First-principles data

Calculations on C2H7ClN4O4S (P-1) with r²SCAN+rVV10 shifted to the HSE06 gap yield a refractive index at 589 nm (at 50° from c) of 1.56, a refractive index at 589 nm (at 38° from b) of 1.79 and a refractive index at 589 nm (at 41° from c) of 1.87.

With r²SCAN+rVV10 shifted to the HSE06 gap, we obtain for C11H12F2N4O3 (P21) a refractive index at 589 nm (along b) of 1.65, a refractive index at 589 nm (perpendicular to the bc plane) of 1.68 and a refractive index at 589 nm (along c) of 1.91.

With r²SCAN+rVV10 shifted to the HSE06 gap, we obtain for PuSn2F8 (C2/m) a refractive index at 589 nm (nearly perpendicular to the bc plane) of 1.90, a refractive index at 589 nm (at 5° from c) of 2.00 and a refractive index at 589 nm (along b) of 2.12.

Calculations on Na3YBi2S6 (C2/m) with r²SCAN shifted to the HSE06 gap yield a refractive index at 589 nm (perpendicular to the ab plane) of 2.67, a refractive index at 589 nm (along a) of 2.95 and a refractive index at 589 nm (along b) of 2.95.

Calculations on BaCoSiO4 (P63) with r²SCAN+U shifted to the HSE06 gap yield a refractive index at 589 nm (across c) of 1.77 and a refractive index at 589 nm (along c) of 1.75.

With r²SCAN+rVV10 shifted to the HSE06 gap, we obtain for Rb2K3AuP2 (P63/mmc) a refractive index at 589 nm (across c) of 2.58 and a refractive index at 589 nm (along c) of 4.49.

Calculations on C8H4Br3N (P21/c) with r²SCAN+rVV10 shifted to the HSE06 gap yield a refractive index at 589 nm (at 20° from c) of 1.75, a refractive index at 589 nm (along b) of 1.93 and a refractive index at 589 nm (at 18° from a) of 2.22.

Calculations on Cs4PoS (P4/mmm) with r²SCAN+rVV10 shifted to the HSE06 gap yield a refractive index at 589 nm (across c) of 2.07 and a refractive index at 589 nm (along c) of 2.10.

Calculations on C18H12N2NiS2 (P21/c) with r²SCAN+rVV10 shifted to the HSE06 gap yield a refractive index at 589 nm (nearly perpendicular to the bc plane) of 2.25, a refractive index at 589 nm (along b) of 2.44 and a refractive index at 589 nm (at 9° from c) of 2.75.

Calculations on KNa2AuS2 (Pnnm) with r²SCAN+rVV10 shifted to the HSE06 gap yield a refractive index at 589 nm (along a) of 2.31, a refractive index at 589 nm (along b) of 2.13 and a refractive index at 589 nm (along c) of 2.00.

With r²SCAN shifted to the HSE06 gap, we obtain for Mg2ScUN4 (P2/m) a refractive index at 589 nm (nearly perpendicular to the bc plane) of 2.45, a refractive index at 589 nm (along b) of 2.69 and a refractive index at 589 nm (at 10° from c) of 2.77.

Calculations on MgGe(PO4)2 (C2/m) with r²SCAN shifted to the HSE06 gap yield a refractive index at 589 nm (along b) of 1.68, a refractive index at 589 nm (at 23° from a) of 1.69 and a refractive index at 589 nm (at 24° from c) of 1.71.

With r²SCAN shifted to the HSE06 gap, we obtain for LaTmS3 (Pnma) a refractive index at 589 nm (along a) of 2.75, a refractive index at 589 nm (along b) of 2.74 and a refractive index at 589 nm (along c) of 2.70.

Calculations on HgSeCl (P-1) with r²SCAN+rVV10 shifted to the HSE06 gap yield a refractive index at 589 nm (at 39° from b) of 2.35, a refractive index at 589 nm (at 47° from a) of 2.80 and a refractive index at 589 nm (at 44° from a) of 2.94.

With r²SCAN shifted to the HSE06 gap, we obtain for thallium tetracyanoborate (I41/a) a refractive index at 589 nm (across c) of 1.74 and a refractive index at 589 nm (along c) of 1.72.

With r²SCAN shifted to the HSE06 gap, we obtain for Ba2Cu3MgF14 (P-1) a refractive index at 589 nm (at 25° from a) of 2.38, a refractive index at 589 nm (at 45° from c) of 0.61 and a refractive index at 589 nm (at 44° from b) of 1.70.